Task: estimate the LAK ΔSCF on r²SCAN geometries result for a metal with a share of the trapped electrons at an O vacancy holding one H (charge -1; with two electrons trapped on metals) in amorphous phase of In-Ga-Zn-O with 1:3:6 cation stoichiometry (remark: not checked against measurements; a learned potential made the glass; without the cell's charged background, about 0.2 eV higher per unit of positive charge; most sites may ionize in a larger cell; some sites aren't minima in HSE06; some sites include a lasting rearrangement of the glass; most sites are probably less stable than at charge +1).
Answer: ΔE$_{B}$(In 3d) relative to the In average in the defect-free film (mean of 8 sites where the atom is In) -0.66 eV, min. ΔBE(In 3d) (8 In sites, vs. mean In BE of the defect-free film) -1.02 eV and shift in In 3d core-electron binding energy (ΔCEBE) from the In average of the film without defects, maximum of 8 indium sites -0.13 eV

Task: estimate the r²SCAN-D4/SMD//B3LYP-D4 with no outer waters result for the aqueous conversion of [Cu(C3H4N2)3(H2O)2]²⁺ (square pyramidal, doublet, ligand bound by 3 ring N, protonated at ring N ×3) to [Cu(C3H4N2)3(H2O)3]²⁺ (octahedral, doublet, ligand bound by 3 ring N, protonated at ring N ×3) (balanced by liquid water; ligand, in any protonation state: imidazole) (remark: not checked against measurements).
Answer: ΔG⦵ at 25 °C 6.7 kJ mol⁻¹

Task: estimate the r2SCAN result for the point defect Cd$_{Hf}$ in ordered Hf$_{0.5}$Zr$_{0.5}$O$_{2}$ [Cmmm, orthorhombic].
Answer: Q$_{Bader}$(Cd), q = -2 1.37 e

Task: estimate the LAK + Landauer transport result for substitutional Ta on the Ni site of the Σ9(221)[1$\bar{1}$0] symmetric tilt grain boundary in CsCl-type NiAl (number of solute atoms per unit GB area = 1.35 nm⁻²) (remark: the same calculation in r2SCAN missed its lab check on pure metals' clean boundaries; a lower structure may exist; may not be converged).
Answer: additional specific resistance due to the solute 0.040 fΩ m², area-specific resistance 1.22 fΩ m², mean electron reflectance 56.3 % and G/A (Landauer) 0.4623 ×10¹⁵ S/m²

Task: estimate the PBE0-D3(BJ)//ωB97X-D3(BJ) result for the product complex of the gas-phase protolysis Nb(N(CH3)2)5 + H2O2 → Nb(N(CH3)2)4(OOH) + HN(CH3)2 (singlet) (remark: not checked against measurements).
Answer: ΔH_298 with respect to the isolated reactants -127.1 kJ mol⁻¹

Q: What does detailed balance with unit sticking on r²SCAN+rVV10//rev-vdW-DF2 give for Rh(acac)3 adsorbed on Al/Rh-terminated RhAl(110) (acac: acetylacetonate) (remark: the same calculation in rev-vdW-DF2 missed its lab check on binding energies)?
A: The desorption rate constant at 200 °C, log10(k/s⁻¹) is 0.5, the desorption rate constant at 300 °C, log10(k/s⁻¹) is 4.4 and the desorption rate constant at 400 °C, log10(k/s⁻¹) is 7.1.

Q: What does r²SCAN+rVV10 give for an IrAl(110)/Pca2_1-ZrO$_{2}$(001)/IrAl(110) heterostructure under short-circuit boundary conditions (8 cation planes thick, CsCl-type IrAl strained to fit the film, abrupt single-domain model, polarization counted from cubic fluorite, polarized from bottom to top, with one O moved from the film's outermost layer into the electrode at the bottom interface, one per 80 Å², neutral cell, planes counted from the interface that the polarization points away from) (remark: not checked against measurements; an electrode reconstructed)?
A: The layer-averaged cation Bader charge (cation layer 1) is 2.51 e, the layer-averaged cation Bader charge (cation layer 2) is 2.67 e, the layer-averaged cation Bader charge (cation layer 3) is 2.68 e, the layer-averaged cation Bader charge (cation layer 4) is 2.68 e, the layer-averaged cation Bader charge (cation layer 5) is 2.68 e and the layer-averaged cation Bader charge (cation layer 6) is 2.68 e.

Task: estimate the HSE06 result for an H interstitial defect near the Si$_{3}$N$_{4}$–GaN(1$\bar{1}$00) interface (3.4 Å into the amorphous Si3N4 from interface 2, bonded to 1 N at charge +1, bonded to 1 Si at charge -1, Fermi level at the VBM of GaN, against H2 molecules) (remark: one site in one model; not converged with the cell's size; not checked against measurements).
Answer: E$_{form}$(q = +1) -3.30 eV

Task: estimate the HSE06 result for the Zr$_{Al}$–Zn$_{Al}$ complex in wurtzite AlN [P6$_{3}$mc, hexagonal] (charge -1, spin 1/2, about Cs symmetry, nucleus: N with 3 Al at 1.86 to 1.87 Å and 1 Zr at 2.26 Å, 2.26 Å from the atom with the most spin).
Answer: ¹⁴N principal hyperfine coupling constant (smallest in magnitude) 0.07 MHz, ¹⁴N principal hyperfine coupling constant (middle by magnitude) -3.97 MHz, principal ¹⁴N hyperfine coupling constant of largest magnitude -4.41 MHz and core spin-polarisation contribution to the ¹⁴N Fermi contact term -0.46 MHz

Q: What does a mean-field microkinetic model on rev-vdW-DF2 (worse than guessing on published processes) give for atomic layer deposition (thermal) of copper on Cu(111) from Cu(hfac)2 and then CH$_{3}$CH$_{2}$OH (doses: 10 Pa for 2 s then 100 Pa for 10 s, with 5 s purges, hfac: hexafluoroacetylacetonate) (remark: this model missed its lab check; the precursor already loosens a ligand as it lands; the model has no sink for the precursor's carbon, so any that stays limits growth)?
A: The minimum ALD-window substrate temperature (50–400 °C scanned) is 50 °C.

Q: What does LAK with a full core hole on r²SCAN geometries give for a random O atom in a-In$_{2}$O$_{3}$ (undefected) (remark: such values missed their lab check; a learned potential made the glass)?
A: The site-averaged O K-edge XANES onset energy (56 sites, 0.25 Mb cross-section criterion, 1 eV broadening, energy scale aligned with the measured ZnO peak) is 531.50 eV, the onset energy E$_{onset}$ of the O K absorption edge at 0.25 Mb (smallest of 56 site values, 1 eV broadening, calibrated against the measured ZnO peak) is 530.96 eV, the maximum O K-edge absorption onset over 56 sites (cross-section threshold 0.25 Mb, 1 eV broadening, calibrated to the measured ZnO peak) is 532.16 eV, the 1σ spread in the O K-edge onset energy across 56 sites is 0.30 eV, the photon energy at which the O K-edge absorption cross-section rises to 0.25 Mb (mean of the 19 sites where the absorber is bonded to 3 In, 1 eV broadening, calibrated on the experimental ZnO peak) is 531.26 eV and the photon energy at which the O K-edge absorption cross-section rises to 0.25 Mb (mean of the 37 sites where the absorber is bonded to 4 In, 1 eV broadening, calibrated on the experimental ZnO peak) is 531.62 eV.

Q: What does r²SCAN ΔSCF on r²SCAN+rVV10 geometries give for a Cl atom (in Cl3Ti; bonded to Ti, and to 2 Zr of the surface) of the adsorbed product of the step TiCl3* → TiCl2* + Cl* (earlier: TiCl4 dissociates at its bond to Cl) on pristine monoclinic ZrO$_{2}$($\bar{1}$11) (surface coverage 0.75 nm⁻²) (remark: not checked against measurements; the product may have lower forms)?
A: The Cl 2p3/2 binding energy shift relative to Cl bonded to Ti in gas-phase TiCl$_{4}$ is -2.50 eV, the initial-state contribution to the Cl 2p3/2 core-level shift relative to Cl bonded to Ti in gas-phase TiCl$_{4}$ is -1.25 eV and the final-state component ΔE$_{final}$ of the Cl 2p3/2 shift from Cl bonded to Ti in TiCl$_{4}$ gas is -1.25 eV.

Task: estimate the PBEsol ΔSCF on r²SCAN+rVV10 geometries result for a C atom (in C6H18N3Si; bonded to 3 H and N; one of 6 alike) of the adsorbed product of the step N-H* + SiH(NMe2)3 → N-Si(NMe2)3* + H2 on β-Si3N4(0001) with 6.0 NH2 and 6.0 NH per nm² (coverage 0.67 per nm²) (remark: not checked against measurements; the product may have lower forms).
Answer: chemical shift ΔE$_{b}$ of the C 1s core level relative to C with 3 H and one N as bonded neighbours in an isolated HSi(NMe2)3 molecule -1.12 eV

Task: estimate the HSE06 result for defect complex of C_O and H near the interface of amorphous HfO$_{2}$ on amorphous InGa$_{3}$Zn$_{2}$O$_{8}$ (depth in a-InGa$_{3}$Zn$_{2}$O$_{8}$ = 1.9 Å, relative to interface 1) (remark: one site in one model; includes a wider rearrangement of the stack; not checked against measurements).
Answer: H binding energy at fixed charge state q = +1 (free-atom reference, positive = bound) 3.84 eV, H binding energy at fixed charge state q = 0 (free-atom reference, positive = bound) 2.39 eV and H binding energy at fixed charge state q = -1 (free-atom reference, positive = bound) 4.56 eV

Q: What does transition-state theory on HSE06-D3(BJ)//r²SCAN+rVV10 with a CCSD(T) cluster correction give for the reaction Si-H* + SiH3(NMe2) → Si-SiH3* + HNMe2 (ligand exchange on a hydrogen-ended surface) on H:Si(100)-2×1 with both atoms of every dimer singly terminated (slab area 1.18 nm² per cell) (remark: not checked against measurements)?
A: The log10(k$_{f}$/s⁻¹) at 300 °C starting from the adsorbed pre-reaction complex is 1.7 and the log10(k$_{f}$/s⁻¹) at 400 °C starting from the adsorbed pre-reaction complex is 3.2.

Q: What does PBEsol ΔSCF on r²SCAN+rVV10 geometries give for an N atom (bonded to 3 H, and to Ga of the surface; donating an H bond to N) of intact adsorbed NH3 on pristine GaN (10$\bar{1}$0) facet (surface coverage 1.01 nm⁻²) (remark: its lab check passed, but had no case like this)?
A: The N 1s core ionization energy (relative to the vacuum level of the surface with no adsorbate, calibrated using one experimental peak) is 405.64 eV and the N 1s BE shift from the substrate signal is 3.56 eV.

Task: estimate the RPBE on r²SCAN geometries result for Zn at an Mo site in a-Mo$_{2}$C (sample mean, one value per site) (remark: not checked against measurements; a learned potential made the glass).
Answer: E$_{sub}$ with μ_Zn and μ_Mo set to the bulk elements 0.75 eV

Q: What does optB88-vdW//rev-vdW-DF2 give for the reaction Ti(cyclo[CCHCHCHCH])(CH3)2(Cp)* → Ti(CH3)2(Cp)* + cyclo[CCHCHCHCH]* on Si/Ti-terminated Ti5Si3(0001) (remark: this method puts whole depositions too far uphill; the program warned about an electronic state; an adsorbate's ring lies on the surface, and has nearly left its metal)?
A: The ΔE$_{rxn}$ (species adsorbed separately) is -1.62 eV.

Q: What does RPBE on rescaled r²SCAN geometries give for cleavage along a (111) plane doped with N at Si sites in cubic cobalt silicide (CoSi$_{2}$) [Fm$\bar{3}$m, cubic] (fluorite (C1) structure, 2.05 N atoms/nm², i.e. 1 per 4 primitive cells of the cleavage plane, no net charge in the cell, fracture between atomic planes separated by 1.53 Å, both surfaces terminated by Si) (remark: not checked against measurements; may be of another magnetic state)?
A: The rigid ΔW$_{sep}$ per N atom (doped minus pure crystal) is -0.04 eV, the maximum traction under rigid separation (estimated at the r2SCAN peak-traction opening) is 25.8 GPa and the relative shift of the maximum traction from the pure-crystal value, estimated at the opening of maximum traction in r2SCAN is 2.7 %.

Task: estimate the r²SCAN molecular dynamics result for the recoil ejection of O from the surface of initially bare Ge(100), with buckled dimers (p(2×2)), then modified (added O: 3.1 per nm²) (kick along the outward normal to the O atom, which has 2 O-Ge bonds to the surface and lies 0.13 Å below the highest atom, 1.28 nm² cell at 0 K) (remark: this method missed its lab check on differences between elements' cohesive energies; from the kinematics of one elastic head-on hit from behind, so not a sputtering threshold).
Answer: kinematic minimum of the He ion energy for producing the threshold recoil 12.1 eV, kinematic minimum of the Ne ion energy for producing the threshold recoil 7.86 eV, kinematic minimum of the Ar ion energy for producing the threshold recoil 9.50 eV, kinematic minimum of the Kr ion energy for producing the threshold recoil 14.4 eV, kinematic minimum of the Xe ion energy for producing the threshold recoil 20.0 eV and electron energy E$_{e}$ required to produce the threshold recoil in a head-on elastic collision 53.7 keV

Task: estimate the r²SCAN+rVV10//rev-vdW-DF2 result for adsorbed Al(Me-amd)I2 on Al$_{3}$Sc(111) with Al/Sc termination (Me-amd: N,N'-dimethylacetamidinate) (remark: the same calculation in rev-vdW-DF2 missed its lab check on binding energies; an adsorbate has partly split; some starts fell apart, so it may be short-lived).
Answer: harmonic Gibbs free energy of adsorption at 10 Pa and 300 °C -0.24 eV and harmonic Gibbs free energy of adsorption at 10 Pa and 400 °C 0.06 eV

Q: What does r2SCAN give for interstitial Cr in NiSi2 [Fm-3m]?
A: The Bader charge on Cr is 0.42 e, the local magnetic moment on Cr is 0 μ_B, the Ω$_{rel}$ is 5.4 Å^3, the closest Cr-Si contact is 2.42 Å and the closest Cr-Ni contact is 2.72 Å.

Q: What does r2SCAN give for an H atom (neighbours Ga at 1.61 Å (which has 3 O), In at 2.26 Å (5 O); nearest O at 2.65 and 2.67 Å) at an O vacancy holding one H (charge +1; as H on metal; the missing O was bonded to 3 In and 1 Ga; nearest metals Ga at 1.9 Å, In at 2.3 Å, In at 2.6 Å, In at 2.7 Å and Ga at 3.6 Å) in amorphous In-Ga oxide (In:Ga = 1:1) (remark: such values missed their lab check, which had only other elements; a learned potential made the glass)?
A: The quadrupolar coupling C_Q(²H) is 0.067 MHz and the asymmetry parameter of the nuclear quadrupole interaction is 0.16.

Q: What does RPBE on r²SCAN geometries give for Pd on N's site in MoN [Pnma] (remark: not checked against measurements; the perfect host can distort, which makes this less sure)?
A: The heat of solution of palladium (references: bulk Pd, N$_{2}$) is 5.11 eV.

Q: What does DD-PBE0 on HSE06 geometries give for the point defect S$_{Si}$ in zinc-blende Si$_{0.5}$Ge$_{0.5}$ (an ordered alloy, charge +1, spin 1/2, about Td symmetry, nucleus: Ge with 4 Si at 2.39 to 2.40 Å, 3.93 Å from the atom with the most spin, mean of 12 alike)?
A: The integrated spin magnetization in the atom's Voronoi volume is 0.002 electrons.

Task: estimate the r²SCAN+rVV10//rev-vdW-DF2 result for the reaction HfCpCl3* + H* → HfCl3* + CpH* on Si-terminated HfSi(210) (axes b < c < a) (remark: the same calculation in rev-vdW-DF2 missed its lab check; only an estimate, as no saddle converged).
Answer: activation barrier from reactants adsorbed at infinite separation 2.48 eV

Task: estimate the r²SCAN molecular dynamics result for one impact of a neutral 50 eV Ar atom on adsorbate-free Ru(0001) (at normal incidence, lateral offsets 0.77 Å from Ru at the top and 1.30 Å from Ru 2.0 Å down from the top, surface at 0 K) (remark: one trajectory, not a mean).
Answer: largest depth attained by Ar along the inward normal from the uppermost host atom (negative above it) -0.73 Å, projectile–Ru distance of closest approach 1.39 Å and largest kinetic energy acquired by a recoiling Ru atom of the target 18.30 eV

Q: What does r2SCAN give for a Ga atom (bonded to 4 O at 1.82 to 1.89 Å) (the higher in coupling of 2 such) in amorphous phase of In-Ga-Zn-O with 3:2:1 cation stoichiometry (defect-free quenched configuration #7) (remark: such values missed their lab check; a learned potential made the glass)?
A: The ⁷¹Ga quadrupole coupling C_Q (eQV_zz/h) is 18.8 MHz and the asymmetry parameter of the nuclear quadrupole interaction is 0.55.

Q: What does CCSD(T) with measured sublimation enthalpies give for the deposition of solid W from one WF₆(g) and 2 (CH₃)₂NNH₂(g), releasing 2 CH₃NCH₂(g), N₂(g) and 6 HF(g)?
A: The enthalpy of reaction at 298 K is 1.72 eV.

Q: What does r2SCAN give for the Mg$_{B}$–C$_{N}$ complex in cubic BN [F$\bar{4}$3m, cubic] (charge -1, C3v symmetry, atom: the defect's C, with 3 B and 1 Mg as neighbours)?
A: The single-atom spring constant k$_{max}$ along the stiffest direction with all other atoms clamped is 44.5 eV/Å², the on-site force constant along the intermediate principal axis (all other atoms fixed) is 43.5 eV/Å² and the on-site force constant along the softest direction (all other atoms fixed) is 39.2 eV/Å².

Q: What does LAK on r²SCAN geometries give for an O atom (bonded to 3 Ga; 2.45 Å from the defect) at an O vacancy (charge +2; the missing O was bonded to 3 Ga; nearest metals Ga at 1.8 Å, Ga at 1.9 Å, Ga at 2.6 Å, Ga at 3.2 Å and Ga at 3.3 Å) in amorphous Ga-Zn oxide (Ga:Zn = 5:1) (remark: such values missed their lab check; a learned potential made the glass; includes a lasting rearrangement of the glass)?
A: The ¹⁷O C_Q is 6.27 MHz.

Q: What does r2SCAN give for an O atom (bonded to 1 In and 3 Zn; 3.81 Å from the defect) at an O vacancy holding two H (charge 0; as two H on metals; the missing O was bonded to 2 In and 2 Zn; nearest metals Zn at 2.1 Å, Zn at 2.1 Å, In at 2.2 Å, In at 2.8 Å and Zn at 3.2 Å) in indium zinc oxide (amorphous, 1 In per 5 Zn) (remark: not checked against measurements; a learned potential made the glass; with the core hole its sign may differ)?
A: The O 1s binding energy shift in the initial-state approximation, relative to the O mean in the pristine film is 0.10 eV and the initial-state ΔBE(O 1s) vs. the same atom without the defect is 0.01 eV.